According to HSE06 with spin–orbit coupling, electron carriers in Nb1 S4 Sc1 in C2/m has a largest ratio of power factor to scattering time at 300 K with a thermopower of at least 100 μV/K in magnitude of 9.2 ×10¹⁰ W/(m K² s).
At the DFT (r2SCAN) level, In3 La1 S6 in P2_1/m shows an average La vibrational frequency ωav of 113 cm⁻¹, an average In vibrational frequency ωav of 109 cm⁻¹ and an average S vibrational frequency ωav of 227 cm⁻¹.
According to r2SCAN with spin–orbit coupling, holes in Nb1 O7 Y3 in C222_1 has a largest ratio of power factor to scattering time at 300 K with a thermopower of at least 100 μV/K in magnitude of 6.5 ×10¹⁰ W/(m K² s).
According to DFT (r2SCAN), dolomite-type SrSn(BO3)2 in R-3 (at 600 K) has a percentage ratio of third-order to harmonic forces under classical thermal sampling of 19, a four-phonon share of heat-carrying phonon scattering in per cent of 13 and a wave-like tunneling share of κL in percent of 10.
At the r2SCAN+U and HSE06 level, Ba3 Bi1 Fe2 O8 in P-3m1 (remark: has imaginary modes) shows an ε_inf of 5.29, a refractive index of 2.30, a linear birefringence of 0.051, a normal-incidence reflectivity from ε∞ of 0.155, an electronic polarizability volume of 32.9 Å³ per formula unit and a highest polar LO phonon frequency of 832 cm⁻¹.
At the DFT (r2SCAN) level, As1 Cu3 S4 in P-43m shows a Tc using a Morel–Anderson pseudopotential μ* of 0.10 of 0.00 K and a Tc using a Morel–Anderson pseudopotential μ* of 0.16 of 0.00 K.
At the hybrid DFT (HSE06) level, Al1 Ga2 Te3 in C2/m shows an ε_inf of 7.75, a refractive index of 2.78, a linear birefringence of 0.382, a normal-incidence reflectivity from ε∞ of 0.222 and an electronic polarizability volume of 30.6 Å³ per formula unit.
According to DFT (r2SCAN), Y3Cu4Ge4 in Immm has an a-axis plasma energy of 3.9 eV, an ωp (E ∥ b) of 3.0 eV and a Drude plasma energy ħω_p in the c direction of 2.5 eV.
At the HSE06 with spin–orbit coupling level, holes in Mg5 S1 Te4 in I-4m2 shows a largest ratio of power factor to scattering time at 300 K with a thermopower of at least 100 μV/K in magnitude of 5.4 ×10¹⁰ W/(m K² s).
At the DFT (r2SCAN) level, B6 Cd1 O18 Sr6 Zr1 in R-3 shows a constant-volume specific heat (Cv, 298 K) of 0.506 J/(g K).
According to r2SCAN+rVV10, Cu1 Mo1 O6 Te1 in P2_12_12 has a maximum phonon wavenumber of 981 cm⁻¹, a highest LO phonon frequency at Γ of 979 cm⁻¹, a phonon band center of 361 cm⁻¹, a Debye temperature from the first moment of the phonon density of states of 693 K, a maximum phonon gap width Δω_max of 124 cm⁻¹ and a ZPE of 67.2 meV/atom.
According to HSE06 with spin–orbit coupling, As2 Ba1 P1 in C2/m has an intrinsic carrier concentration at 600 K of 8.5e+15 cm⁻³ and an intrinsic carrier concentration at 900 K of 3.1e+17 cm⁻³.
At the r2SCAN+rVV10 level, NiAs-type ScTe shows a % change in a per 1% change in cell volume of 0.46 and a percent expansion of the c axis for 1% volume expansion of 0.08.
At the r2SCAN+rVV10 level, Ag2 Cs2 Se4 Th1 in C2/m (remark: without LO-TO splitting) shows a highest Γ-point phonon frequency of 178 cm⁻¹.
According to r2SCAN with spin–orbit coupling, holes in Ca4 N1 P1 Se1 in Cmcm has a thermopower S with 1e+18 carriers/cm³ at 600 K of 581 uV/K, a thermopower S with 1e+19 carriers/cm³ at 600 K of 384 uV/K, a thermopower S with 1e+20 carriers/cm³ at 600 K of 200 uV/K and a thermopower S with 1e+21 carriers/cm³ at 600 K of 76 uV/K.
According to HSE06 with spin–orbit coupling, holes in Ba2 Cl1 P1 in R-3m has a thermopower S with 1e+18 carriers/cm³ at 300 K of 742 uV/K, a thermopower S with 1e+19 carriers/cm³ at 300 K of 543 uV/K, a thermopower S with 1e+20 carriers/cm³ at 300 K of 346 uV/K and a thermopower S with 1e+21 carriers/cm³ at 300 K of 157 uV/K.
At the r2SCAN+rVV10 level, Al1 In1 Te4 Zn1 in I-4 (at 300 K) shows a κph of 4.7 W/(m K), an isotopically pure lattice thermal conductivity of 4.7 W/(m K), a κ_lat (grain size 100 nm) of 2.4 W/(m K), a lattice thermal diffusivity of 3.8 mm²/s, a CV of 1.23 MJ/(m³ K) and a heat-capacity-weighted anharmonic phonon linewidth as a percentage of frequency of 0.97.
At the DFT (r2SCAN) level, CaTiN2 in Pmmn (at 600 K) shows a κL,a of 3.8 W/(m K), a phonon thermal conductivity along b of 4.9 W/(m K) and a c-axis phonon thermal conductivity kph of 3.8 W/(m K).
At the HSE06 with spin–orbit coupling level, holes in CsGa7 in R-3m shows a thermopower S with 1e+18 carriers/cm³ at 300 K of -31 uV/K, a thermopower S with 1e+19 carriers/cm³ at 300 K of -31 uV/K, a thermopower S with 1e+20 carriers/cm³ at 300 K of -33 uV/K and a thermopower S with 1e+21 carriers/cm³ at 300 K of 2 uV/K.
According to r2SCAN with spin–orbit coupling, holes in Bi1 O6 Y3 in Cmc2_1 has a thermopower S with 1e+18 carriers/cm³ at 300 K of 559 uV/K, a thermopower S with 1e+19 carriers/cm³ at 300 K of 362 uV/K, a thermopower S with 1e+20 carriers/cm³ at 300 K of 180 uV/K and a thermopower S with 1e+21 carriers/cm³ at 300 K of 62 uV/K.
According to DFT (r2SCAN), Rb3NpO4(OH)2·3H2O in C2/c has a r.m.s. amplitude of vibration of rubidium parallel to the a axis at 298 K of 0.156 Å, a root-mean-square displacement of rubidium atoms along b at 298 K of 0.152 Å, a root-mean-square displacement of rubidium along the c axis at 298 K of 0.157 Å, a r.m.s. amplitude of vibration of neptunium parallel to the a axis at 298 K of 0.114 Å, a root-mean-square displacement of neptunium atoms along b at 298 K of 0.111 Å and a root-mean-square displacement of neptunium along the c axis at 298 K of 0.106 Å.
At the r2SCAN+U and HSE06 level, CaVSi2O6 in C2/c shows a highest polar LO phonon frequency of 1138 cm⁻¹.
At the HSE06 with spin–orbit coupling level, holes in Ba3Ag2Te4 in C2/m shows a thermopower S with 1e+18 carriers/cm³ at 900 K of 643 uV/K, a thermopower S with 1e+19 carriers/cm³ at 900 K of 446 uV/K, a thermopower S with 1e+20 carriers/cm³ at 900 K of 257 uV/K and a thermopower S with 1e+21 carriers/cm³ at 900 K of 97 uV/K.
According to r2SCAN+rVV10, I3 Sc1 in R-3 has a ΔHf of -1.44 eV/atom. In the lab, it shows a formation enthalpy of -552 kJ/mol (FeCl3 type, 298 K).